First-principles data

formula, symmetry, system, theory, remark, top zone-centre optical mode [cm-1]
Cl6Cs2GeMg, Fm-3m, in the unit cell of Cs2CdGeCl6, r²SCAN, without LO-TO splitting, 248